Simulation summary

According to HSE06-D3(BJ), the band of the Si-O stretch of OH bonded to Hf and Si (mixed with the bend of OH bonded to Si; motion of the slab's own bonds; 2 modes per cell) at the reacting site after the step O-HfCl3* + H2 → O-HfHCl2* + HCl (earlier: HfCl4 binds at O-H and loses Cl as HCl) on α-cristobalite SiO2(101) with 4.9 single silanols per nm² (1.6 nm² cell) (remark: not checked against measurements; the product may have lower forms; less sure, as it couples to atoms that were held) has an infrared intensity (per cell, field normal to the surface) of 16 km/mol. According to rev-vdW-DF2, the band of the Si-H stretch of SiH bonded to three Si (the 2nd highest in wavenumber of 3 such; 2 modes per cell) at the reacting site after the step Si-H* + Ir(acac)3 → Si-Ir(acac)2* + Hacac on H-saturated Si(100)-2×1 (two H per dimer, one on each Si) (1.2 nm² surface cell) (remark: not checked against measurements; the product may have lower forms) has an infrared intensity (per cell, field normal to the surface) of 14 km/mol.